Calculated properties

formula	space group	theory	remark	E_form [eV per atom]	measured
CaPtN	P42/mmc	r²SCAN+rVV10	-	-0.84	-
Y3PdCd2	P4/mmm	PET-OMat-S (machine-learned potential)	-	-0.54	-
ordered Zn0.8Hg0.2O	I4/m	DFT (LDA)	-	-1.47	-
WNi2Al	P4/mmm	hybrid DFT (HSE06)	doubtful: it includes the strain energy of another functional's geometry	-0.23	-
MnPd2Ga	Fm-3m	PET-OMat-S (machine-learned potential)	-	-0.47	formation enthalpy -218 kJ/mol, or -0.565 eV/atom (L21)
Zn5HgO6	C2/m	hybrid DFT (HSE06)	-	-1.13	-
WPtNi2	I-4m2	DFT (r2SCAN)	-	-0.17	-
dimanganese phosphide	I4/mcm	DFT (LDA)	doubtful: it includes the strain energy of another functional's geometry	-0.38	-
Ca3Al4Ga2	P-62m	hybrid DFT (HSE06)	doubtful: it includes the strain energy of another functional's geometry	-0.35	-
Be2Hg2STe3	Pmm2	DFT (PBEsol)	-	-0.24	-
Pb2Hg2Zn3Te7	R3m	DFT (LDA)	doubtful: it includes the strain energy of another functional's geometry	-0.08	-
Bi2Sc2STe5	R3m	r²SCAN+rVV10	-	-0.86	-
KSnSe2S	P-1	DFT (PBEsol)	-	-0.64	-
La2Au4ZnGaIn2	C222	DFT (r2SCAN)	-	-0.66	-
Nb4CuIn	I422	hybrid DFT (HSE06)	-	0.22	-
Zr6CSb	R-3	r²SCAN+rVV10	-	-0.50	-
Sr4Au4BiSb3	P-43m	DFT (r2SCAN)	-	-0.86	-
antimony sulfide iodide	C2/m	HSE06+D3(BJ)	-	-0.57	SbSI (phase not stated): formation enthalpy -25.4 kcal/mol (vapour pressure measurement)
Rb2Sc2F4Br3Cl	I4mm	DFT (LDA)	-	-3.17	-
Ba2AgCuAs2	P-6m2	rev-vdW-DF2	-	-0.78	-
copper gallium selenide	P3m1	hybrid DFT (HSE06)	doubtful: it includes the strain energy of another functional's geometry	-0.53	CuGaSe2 (I-42d): formation enthalpy -316.6 kJ/mol
Sc2Ru3Al	Cmmm	OFR2	-	-0.54	-
ScTiFe2Re2	Imm2	SOGGA	-	-0.21	-
Zn6SnO8	Fm-3m	rSCAN	doubtful: it includes the strain energy of another functional's geometry	-1.58	-